DFT results

At the DFT (PBEsol) level, GePdPtSi in #6 (under biaxial strain of -1% in the (001) plane) shows a DOS within ~0.2 eV of EF of 0.245 states/eV per atom, a strain energy of 2.427 meV per atom and a ⟨σ∥⟩ (tension positive) of -2.441 GPa.

At the optB88-vdW level, AgAlCuPt in #47 (under uniaxial strain of -0.8% in the [010] direction) shows a DOS within ~0.2 eV of EF of 0.372 states/eV per atom, an average vF of 7.303 10⁵ m/s, a strain energy of 0.189 meV per atom and a uniaxial normal stress (compression negative) of -0.469 GPa.

At the DFT (PBE) level, ordered Hf0.5Zr0.5O2 in #11 shows a calculated Eg of 4.23 eV.

Measurements on unstrained AlP (F-43m) find a = 5.463 Å (298 K). Measurements on unstrained AlP (cubic, F-43m) find a density of 2.4 g/cm³ (300 K). According to DFT (PBEsol), zinc-blende AlP (under biaxial strain of +2% in the (111) plane) has an a of 5.525 Å, a crystal density of 2.284 g/cc, an average nearest-neighbor distance of 2.372 Å, a minimum first-shell coordination distance d_min of Al of 2.372 Å, a maximum first-shell bond length around aluminum of 2.399 Å and a perpendicular strain ε⊥ along the (111) normal of -1.089 %.

At the DFT (PBE) level, Pd2Sn2TiZr in #115 shows a C13 of 90.10 GPa, a C33 of 173.8 GPa, a C44 of 57.73 GPa, a Poisson's ratio (Hill) of 0.310, a speed of sound (longitudinal, polycrystalline) of 4.889 km/s and a transverse acoustic velocity vT in polycrystalline form of 2.565 km/s.

At the rev-vdW-DF2 level, Cr2SbTe2 in #194 shows a crystal density of 6.739 g/cc, an average nearest-neighbor distance of 2.685 Å, an a of 3.913 Å, a unit cell dimension c of 17.87 Å and an average distance from the Cr site to its 7 nearest neighbors of 2.757 Å.

According to r2SCAN meta-GGA, Ti5MoN6 in C2/m (-3.6% uniaxial strain along [001]) has a DOS within ~0.4 eV of EF of 0.421 states/eV per atom, a strain energy of 17.60 meV per atom and a uniaxial normal stress (compression negative) of -16.45 GPa.

At the AM05 level, NZr in #225 (in the unit cell of TiN) (remark: without LO-TO splitting) shows a highest Γ-point phonon frequency of 739 cm-1.

In experiments on CTlZr2 (P63/mmc), the density is 9.17 g/cm³ (M2AX (211 MAX phase), theoretical density from lattice parameters) and a = 3.36, c = 14.78 Å (M2AX (211 MAX phase)). According to r2SCAN meta-GGA, CTlZr2 MAX phase has a crystal density of 8.923 g/cc, an average nearest-neighbor distance of 2.527 Å, an a of 3.380 Å, a unit cell dimension c of 15.00 Å and an average distance from the Tl site to its 12 nearest neighbors of 3.285 Å.

At the PBE+U level, FeO14Sr6V3 in #38 shows a ΔEf of -2.87 eV per atom.

At the rev-vdW-DF2 level, Ge4S2SeTe in #6 (uniaxial ε_[100] = +2%, ε⊥ = 0) shows a strain energy of 0.881 meV per atom and a uniaxial normal stress (compression negative) of 0.645 GPa.

At the DFT (PBEsol) level, IrNi3Ru4 in #42 shows a maximum first-shell bond length around iridium of 2.661 Å.

According to DFT (PBE), orthorhombic MgN2Si in #33 (under biaxial strain of +2.4% in the (010) plane) has an atomic volume of 11.3 Å^3/atom.

At the r2SCAN+rVV10 level, a free-standing 2D crystal of F12MnSb2 (+1.5% in-plane uniaxial strain perpendicular to the shortest lattice vector, other dimensions fixed) shows a net spin moment of 0.33 μ_B/atom.

According to DFT-LDA, AgBr2K in #164 has a calculated Eg of 2.27 eV.

According to PBE+D3(BJ), ordered MoS1.25Se0.75 in #6 (under biaxial strain of -2.4% in the (001) plane) has a calculated Eg of 0.82 eV.

According to DFT-LDA, a free-standing 2D crystal of S2Se2SnTa (ε_biax = -1.6% in plane) has a work function of 5.43 eV.

When Zr0.5Ti0.5O2 (orthorhombic, Pbcn) is measured, the density is 5.15 g/cm³ (theoretical density from unit cell). According to DFT (PBEsol), ordered Zr0.5Ti0.5O2 in #11 has an a of 6.172 Å, a b of 3.620 Å, a unit cell dimension c of 6.685 Å, a crystal density of 4.954 g/cc, an average nearest-neighbor distance of 1.903 Å and a cell angle beta (conventional cell) of 114.3 °.

At the DFT-LDA level, C5NbTa2Ti2 in #160 (under uniaxial strain of -1% in the [1-100] direction) shows an atomic volume of 10.3 Å^3/atom.

According to DFT (PBEsol), BaO in #129 has a directionally averaged hole effective mass (harmonic mean) of 1.596 m_e.

At the DFT (PBE) level, CrN2Ti in #156 (under uniaxial strain of -1.5% in the [0001] direction) shows a DOS within ~0.2 eV of EF of 0.682 states/eV per atom, an average vF of 3.341 10⁵ m/s, an electron spin polarization in an energy window around EF of -20.04 %, a largest local magnetic moment (spin contribution) of 2.078 μB, a strain energy of 0.700 meV per atom and a uniaxial normal stress (compression negative) of -1.153 GPa.

At the HSE06@PBE level, Ba3O9Sn2Zr in #65 shows a calculated Eg of 3.46 eV.

At the DFT-LDA level, HfNbGe2O8 in P-4m2 (on the lattice of HfNbTi2O8) shows a calculated Eg of 0.00 eV.

At the DFT (PBE) level, Au4OS in #215 shows an atomic volume of 21.3 Å^3/atom.